1. Ag3 Br1 Cl5 Li3 (P3m1, no. 156), neutral missing Ag atom (v_Ag) (site 2 of 3), pure-element reservoirs, 36-atom supercell: PET-OMat-S (machine-learned potential) formation energy 0.05 eV
2. Al2 C1 S1 (R3m, no. 160): PET-MAD-S 1.6 (machine-learned potential) lowest zone-center optical phonon frequency (negative if imaginary) 152.3 cm^-1
3. B6 N1 P5 (P31m, no. 157): GFN1-xTB (tight binding) electron band mass 0.91 m_0
4. ordered Ga0.5Al0.5P (Cm, no. 8), neutral missing Al atom (v_Al) (site 3 of 3), pure-element reservoirs, 36-atom supercell: PET-OMat-S (machine-learned potential) formation energy 4.92 eV
5. Ca1 O3 Sr2 (P-3m1, no. 164), H on the O site (H_O) (next to 3 Ca and 3 Sr), in-plane biaxial strain of -2.4%, (0001) orientation (pseudocubic {111}), 1-in-12 substitution: DFT-HSE06 (remark: doubtful) cell spin magnetic moment 0.500 μ_B, maximum site-projected spin moment 0.026 μ_B
6. vanadium(IV) oxide(R), (100)-oriented surface, film 9.1 angstroms in thickness: DFT-PBEsol surface energy 0.71 J m⁻²
7. zinc germanium dinitride (ZnGeN2) (P21/c, no. 14), (010)-oriented surface, film 15.9 angstroms in thickness: RPBE calculated bandgap 1.70 eV; vs experiment: bulk ZnGeN2 (Pna21): band gap 3.3 eV (approximate value)
8. B1 scandium monoantimonide(001), film 14.7 angstroms in thickness: DFT-PBEsol work function φ 4.18 eV
9. Li1 Pd7 (Fm-3m, no. 225): optB88-vdW (remark: doubtful) mean density of states in a window of roughly ±0.4 eV centred on EF 1.149 states/eV per atom
10. Mo2 Nb1(0001) (P-3m1, no. 164), film 14.0 angstroms in thickness: DFT-PBE work function φ 3.87 eV
11. ordered InP0.4As0.6(11-20) (R3m, no. 160), film 6.4 angstroms in thickness: DFT-PBEsol avg. NN distance rNN 2.580 Å, z_max − z_min of the slab's atomic positions 4.851 Å, minimum nearest-neighbour distance 2.512 Å
12. ordered Ta0.25Nb0.75Se2 (P2/m, no. 10), neutral missing Se atom (v_Se) (site 3 of 4), 24-atom supercell: DFT-PBEsol mean density of states in a window of roughly ±0.4 eV centred on EF 0.692 states/eV per atom
13. C4 Mo1 Ta2 W1 (C2, no. 5), N on the C site (N_C) (next to 2 Mo, 3 Ta and 1 W), site fraction 1/12: DFT-r2SCAN mean density of states in a window of roughly ±0.4 eV centred on EF 0.472 states/eV per atom
14. Bi1 Sb1 Te3 (R3m, no. 160), two-dimensional structure, 2 layers thick: HSE06@PBE calculated minimum direct band gap 0.720 eV
15. cadmium thiogallate (CdGa2S4), neutral missing Cd atom (v_Cd), pure-element reservoirs, 35-atom supercell: DFT-PBE formation energy 3.95 eV
16. alpha-platinum(IV) oxide (P-3m1, no. 164), two-dimensional structure, layer number N = 1: r2SCAN+D3(BJ) electron affinity χ 5.30 eV